Computed values

| Compound | Space group | Method | Result | lab value |
|---|---|---|---|---|
| Al5Mn2Sc | I4/mmm | r²SCAN | volume 15.5 Å³ per atom | - |
| La3InTe6 | Pnnm | r2SCAN+rVV10 | electrons' distance to the next band at their edge 0.07 eV; holes' least distance to the next band, among the states near their edge 0.00 eV; hole mass in the lightest direction 0.65 mₑ; hole mass in the heaviest direction 1.57 mₑ; distance from the holes' edge to the other spin's 0.00 eV; holes' distance to the next band at their edge 0.03 eV | - |
| BaMgZn2 | Pnma | linear response in r2SCAN | electron-phonon coupling λ 0.52 | - |
| Sc2O3 (scandia) | R-3c | HSE06, on the structure from r2SCAN, of the electrons alone, at long wavelengths | birefringence in HSE06 0.061; refractive index in HSE06 2.011 | Sc2O3 (phase not stated): refractive index 1.994 (at 589 nm, only one index listed) |
| Y4As3(01-15) surface | R-3m | r²SCAN | surface energy 0.85 J/m² | - |
| Pt5MgP | P4/mmm | r2SCAN, at 300 K with vibrations | volume at 300 K with vibrations by r2SCAN 15.34 Å³ per atom | - |
| LaNb8O14 | Pbam | r²SCAN | net moment 0.00 μB per atom | - |
| Ca3Ge2P4 | P21/c | r2SCAN, of the electrons alone, at long wavelengths | birefringence 0.212; refractive index 3.043 | - |
| Ga6MnMg2 | R-3m | r²SCAN | volume 17.8 Å³ per atom | - |
| GaAgSeS | Cc | r2SCAN's bands fitted to HSE06's (with spin-orbit coupling) | band gap of the bands used, in HSE06 with spin-orbit coupling 1.76 eV | - |
| Hf3Ba4O10 | I4/mmm | HSE | computed least direct gap 5.31 eV | - |
| double perovskite ZrMgLa2O6 | - | HSE | computed band gap 5.95 eV | - |